1. Pd3Sr2Ge5 [Ibam, #72]: r2SCAN absorption cross section per unit volume of a small sphere in water from 400 to 700 nm 24 μm²/μm³, absorption cross section per unit volume of a small sphere in water from 700 to 1350 nm 5.4 μm²/μm³
2. Sn2Ti4N [I4/mmm, #139]: r2SCAN shortest Ti–N bond length 2.05 Å, shortest Ti–Sn bond length 2.86 Å
3. Zn3MnSr2Ge4 [P-4m2, #115]: r2SCAN magnetic moment 0.00 Bohr magnetons per atom
4. PdSi2 [Fm-3m, #225]: r2SCAN (remark: elastically unstable) ρ_calc 5.63 g/cm3
5. Zn2K2O3 [C2/m, #12]: r2SCAN cell volume per atom 15.0 A^3/atom
6. TeSe [I4/m, #87]: r2SCAN+rVV10 Fermi-level DOS including spin-orbit effects 0.39 per eV per atom
7. Sn2Ti8Te [C2/m, #12]: r2SCAN ρ × λ (worst axis) 83.1 ×10⁻¹⁶ Ω m²
8. Rh4ScLa2Ge3 [P-4m2, #115]: r2SCAN ΔH_f -0.99 eV per atom
9. SmSI [R-3m]: r2SCAN+rVV10 shifted to the HSE06 gap real part of the refractive index at 589 nm with the electric field perpendicular to c 2.38, refractive index along the c axis at 589 nm 2.31
10. Cu2GdO4 [I4_1/a, #88]: r2SCAN energy separation to the next valence band of the same spin 0.78 eV
11. RbCeMnSe3 [Cmcm]: r2SCAN+rVV10 calculated minimum direct energy gap 0.86 eV
12. GaInZnS4 [I-4, #82]: r2SCAN + spin-orbit coupling spin-orbit splitting energy Δ_0 of the valence band 0.073 eV, energy separation of the spin-split valence bands 0.00 meV, CB spin splitting 0.00 meV
13. GaTa3N [Cmcm, #63]: r2SCAN R at λ = 450 nm 52 %, R at λ = 550 nm 55 %, R at λ = 633 nm 56 %, R at λ = 650 nm 56 %
14. MgSb [Pbca, #61]: r2SCAN+rVV10 shifted to the HSE06 gap refractive index for 589 nm light polarised parallel to the a-axis 5.00, refractive index along the b axis at 589 nm 4.48, refractive index along the c axis at 589 nm 4.32
15. Al4Ga4Ba3 [Immm, #71]: r2SCAN average Bader volume per Ba atom 28.1 Å^3, average Bader volume per Ga atom 31.6 Å^3, average Bader volume per Al atom 19.7 Å^3
16. Au3AgCa4 [I4/mmm, #139]: r2SCAN electric field gradient (EFG) V_zz at calcium nuclei -0.07 ×10²¹ V/m², Ca quadrupolar asymmetry parameter η_Q 0.35, absolute value of eQV_zz/h at the calcium nucleus 0.067 MHz, highest ν_NQR(Ca) 0.014 MHz, electric field gradient (EFG) V_zz at silver nuclei -0.66 ×10²¹ V/m², Ag quadrupolar asymmetry parameter η_Q 0.00